Rh7La3B2 (#139); r2SCAN; mean net atomic charge of La from Bader analysis: 1.37 e; mean net atomic charge of Rh from Bader analysis: -0.58 e; mean net atomic charge of B from Bader analysis: -0.03 e